Calculated properties

amorphous InGaZnO4 with 6.9 OH/nm², reaction O-H* + O-ZnEt* → (O)2Zn* + C2H6 (later ligand exchange; following O-H* + ZnEt2 → O-ZnEt* + C2H6; the grafted Zn is bonded to two O of the surface), 1.16 nm² surface cell by rev-vdW-DF2//r2SCAN+rVV10 (remark: not checked against measurements; one patch of a glass that a learned potential made) -> reaction energy to infinitely separated products (best site among those sampled) 0.97 eV
surface reaction NH3_ads → NH2_ads + H_ads on Mo(110) with 10.7 × 10¹⁴ cm⁻² of preadsorbed O, surface cell area 1.12 nm² by RPBE//rev-vdW-DF2 (remark: not checked against measurements; the layer rearranges into a lower form than its reference; the layer has a lower arrangement that the search missed) -> ΔE of reaction with adsorbates at infinite separation -0.05 eV
surface reaction H2* + Cl* → HCl* + H* on the Cu(111) surface by optB88-vdW//rev-vdW-DF2 (remark: not checked against measurements) -> ΔE of reaction with adsorbates at infinite separation 0.81 eV
amorphous TiO2 with 4.1 OH/nm², reaction MoCl5 → MoCl4* + Cl* at a full inhibitor layer of butylphosphonic acid (bound by BuPO3H2 + OH* → PC4H10O3* + H2O; 3.4 per nm²), less one molecule per cell,, 1.46 nm² supercell by HSE06-D3(BJ)//r2SCAN+rVV10 (remark: not checked against measurements; one patch of a glass that a learned potential made; the reference layer relaxed to a lower form) -> energy change of reaction from isolated reactants to adsorbed products -0.98 eV
amorphous Si3N4 film surface with NH2 and NH site densities of 4.3 and 4.3 nm⁻², respectively, reaction [C7H5O2]* + HfCl4 → Cl* + [C7H5O2]HfCl3 at a full inhibitor layer of benzoic acid (bound by PhCOOH + NH2* → C7H5O2* + NH3; 4.3 per nm²), 1.16 nm² supercell by ωB97M-V//r2SCAN+rVV10 (remark: not checked against measurements; its edge-sharing tetrahedra may be unusually reactive; one patch of a glass that a learned potential made; the slab has a lower form) -> energy change of reaction from isolated reactants to adsorbed products 0.44 eV, reaction energy to the fully separated products, referenced to the separated reactants 0.44 eV
surface reaction SiF3I_ads → SiF2I_ads + F_ads on C54-type TiSi2(131) terminated by both Si and Ti atoms (axis convention a < b < c) by RPBE//rev-vdW-DF2 (remark: not checked against measurements) -> ΔE of reaction with adsorbates at infinite separation -1.75 eV
reaction MoI* + H* → Mo* + HI* on Si-terminated tetragonal MoSi2(112) by optB88-vdW//rev-vdW-DF2 (remark: this method puts whole depositions too far uphill) -> ΔE of reaction with adsorbates at infinite separation 2.55 eV
elementary step CHNH(ad) → CH(ad) + NH(ad) on ε-TaN(10-11) terminated by N atoms by optB88-vdW//rev-vdW-DF2 (remark: not checked against measurements) -> ΔE of reaction with adsorbates at infinite separation -0.90 eV